Calculated properties

Sn2ZnSe3 in P-3m1 / PBE / formation energy: -0.4 eV/atom
Al<sub>2</sub>Ga<sub>3</sub>N<sub>2</sub>Sb<sub>3</sub> in Cm / PBEsol / formation energy: -0.2 eV/atom
Ni<sub>3</sub>La<sub>7</sub> in P6<sub>3</sub>mc / PBE / formation energy: -0.2 eV/atom
Zr<sub>5</sub>Hf<sub>2</sub>N<sub>7</sub> in R-3m / SevenNet-0 (machine-learned potential) / formation energy: -1.7 eV/atom